First-principles data

| compound | case | method | remark | XPS chemical shift ΔE_b of the Ga 2p level relative to its mean in the defect-free film [eV] |
|---|---|---|---|---|
| Ga-Zn-O in the amorphous phase (Ga:Zn at. ratio 5:1) | Ga atom (with a share of the trapped electrons; neighbours O at 1.90, 1.90 and 1.96 Å; nearest metal Ga at 2.64 Å; 1.52 Å from the defect) at an O vacancy (charge 0; the missing O was bonded to 3 Ga; nearest metals Ga at 1.5 Å, Ga at 1.8 Å, Ga at 2.4 Å, Zn at 3.2 Å and Ga at 3.5 Å) | r²SCAN ΔSCF | not checked against measurements; a learned potential made the glass | -0.26 |